Simulation summary

PET-MAD-S 1.6 (machine-learned potential) run on Cu2HgSiSe2Te2 (space group Fmm2) finished: elastic-constant Debye temperature TD = 217.1 K
PET-MAD-S 1.6 (machine-learned potential) run on RbLiCuAs (space group P21/m, no. 11) finished: elastic-constant Debye temperature TD = 203.2 K
HISS run on YNiGa2 (space group Cmcm, no. 63) finished: elastic-constant Debye temperature TD = 359.8 K
PBEsol run on Na4Ag2SbBi (space group Amm2) finished: elastic-constant Debye temperature TD = 191.6 K
SOGGA11 run on Al2SbP (space group P-4m2, no. 115) finished: elastic-constant Debye temperature TD = 344.6 K
MACE-MPA-0 (machine-learned potential) run on BaCaAsP (space group P3m1) finished: elastic-constant Debye temperature TD = 258.6 K
PBEsol run on AgZn2GaTe4 (space group Pm, no. 6) finished: elastic-constant Debye temperature TD = 188.3 K
PBEsol run on HfRhNiZn (space group I-4m2, no. 119) finished: elastic-constant Debye temperature TD = 318.9 K